Computed values

[r2SCAN] ZrSn3O8 [Pmmm], temperature: 300: lattice thermal conductivity in its best direction at 300 K by the Boltzmann equation in r2SCAN = 42.06 W/(m K), mean lattice thermal conductivity with one isotope of each element at 300 K by the Boltzmann equation in r2SCAN = 32.99 W/(m K), share of the heat-carrying phonons' scattering that is by four-phonon collisions at 300 K by the Boltzmann equation in r2SCAN = 4.0 %, free path beyond which half of the heat is carried at 300 K by the Boltzmann equation in r2SCAN = 68.2 nm, lattice thermal conductivity along a at 300 K by the Boltzmann equation in r2SCAN = 27.12 W/(m K), lattice thermal conductivity along b at 300 K by the Boltzmann equation in r2SCAN = 26.21 W/(m K)
[r2SCAN+rVV10] BiSbTe3(01-18) slab [R3m]: surface energy = 0.35 J/m2
[HSE06, on the structure from r2SCAN+rVV10, of the electrons alone, at long wavelengths] HfSnS3 [Cmc21]: birefringence in HSE06 = 0.217, refractive index in HSE06 = 2.955
[HSE06] CuFe2P2N5 [Cmc21]: calculated least direct gap = 3.30 eV
[a fit to the RPA's screening (on r2SCAN's bands)] CaMgSi2O6 diopside: inverse range of the screening = 1.45 Å⁻¹
[r2SCAN] HoBO3 [R-3c]: lattice thermal conductivity in its best direction at 300 K by the Boltzmann equation in r2SCAN = 5.69 W/(m K), ratio of the lattice thermal conductivity to the linear expansion at 300 K in r2SCAN = 2.10 MW/m
[DD-r2SCANH with spin-orbit coupling] RuIn3 [P42/mnm]: excess of the least direct gap over the band gap by DD-r2SCANH = 0.43 eV
[PBE0] Cs2Er2WO4(AsO4)2 [P212121]: density = 5.40 g/cm³, energy above competing phases = 1 meV/atom
[r2SCAN] CaYSi4 [I-4m2]: bulk modulus = 78 GPa
[vdW-DF-cx] RuOBr2 [Immm]: net moment = 0.00 μB/atom
[r2SCAN+U] CsCuO [Cmcm], temperature: 300: lattice thermal conductivity in its best direction at 300 K by the Boltzmann equation in r2SCAN+U = 2.25 W/(m K), mean lattice thermal conductivity with one isotope of each element at 300 K by the Boltzmann equation in r2SCAN+U = 1.39 W/(m K), share of the heat-carrying phonons' scattering that is by four-phonon collisions at 300 K by the Boltzmann equation in r2SCAN+U = 19.0 %, free path beyond which half of the heat is carried at 300 K by the Boltzmann equation in r2SCAN+U = 6.2 nm, lattice thermal conductivity along a at 300 K by the Boltzmann equation in r2SCAN+U = 1.13 W/(m K), lattice thermal conductivity along b at 300 K by the Boltzmann equation in r2SCAN+U = 0.77 W/(m K)
[r2SCAN] Au3Sn2Si3P6(110) slab [I-43m]: surface energy = 0.76 J/m2
[strained cells' levels (r2SCAN, without spin-orbit coupling)] Sn3TeSe2 [Pnma], temperature: 600, bands: hse06, carriers: electrons, doping: 19: electrons' deformation potential = 4.5 eV
[r2SCAN] LaRu3IrSb12 [R-3]: net moment = 0.00 μB/atom
[r2SCAN] Mg2HfZr3N6 [P-1]: density = 7.05 g/cm³, energy above competing phases = 18 meV/atom, cohesive energy = 6.38 eV/atom, states at Fermi level = 0.15 per eV per atom
[r2SCAN+rVV10] SOF2(201) slab [Pca21]: surface energy = 0.20 J/m2
[Boltzmann equation in the hybrid HSE06] ilmenite-type MgSnO3, temperature: 300: mean lattice thermal conductivity in HSE06 at 300 K = 13.1 W/(m K), lattice thermal conductivity in its worst direction at 300 K by the Boltzmann equation in HSE06 = 12.43 W/(m K), ratio of the best direction's lattice thermal conductivity to the worst's at 300 K by the Boltzmann equation in HSE06 = 1.08, mean width of the phonons, as a share of their frequency, at 300 K by the Boltzmann equation in HSE06 = 1.35 %, share of the lattice thermal conductivity that is tunnelling between modes at 300 K by the Boltzmann equation in HSE06 = 2.28 %; vs measured: MgSnO3 (phase not stated): thermal conductivity 0.0761 W/(cm K) (317.3 K, bulk density 5.18 g/cm3, water absorption 0.26%)
[r2SCAN] Co17P8 [Fm-3m]: shear modulus = 125 GPa, Young's modulus = 319 GPa
[r2SCAN] Ca5SnGeTe3 [Amm2]: net moment = 0.00 μB/atom
[r2SCAN] CsAlSe2(110) slab [C2/c]: surface energy = 0.13 J/m2
[r2SCAN] B2 CoAl [Pm-3m]: largest atomic moment = 0.59 μB, magnetisation = 0.00 T, size of the spin polarisation at Fermi level = 0.00 %, lead of parallel spins over the best other order = -21 meV per magnetic atom
[HSE06 with spin-orbit coupling] Rb2PtAs2 [Cmcm]: excess of the least direct gap over the band gap by HSE06 with spin-orbit coupling = 0.02 eV, narrowing of HSE06's band gap by spin-orbit coupling = 0.02 eV
[r2SCAN+rVV10] La2TeBr2 [R-3m]: contrast of the reflectance between polarisations at 555 nm = 3 points
[evGW0 from r2SCAN] TlMg2SbO6 [R3]: least direct gap by evGW0 = 3.99 eV